Calculated properties

C2 Si1 Ta1 (No. 186)
functional: GGA-PBE
mean atomic volume: 12.5 Å³/atom